Computed values

potassium lead selenide KPb31Se32 (Pm-3m); r2SCAN+rVV10; volume per atom: 28.9 Å^3/atom
Zr8C2N (C2/m); r²SCAN; volume per atom: 18.3 Å^3/atom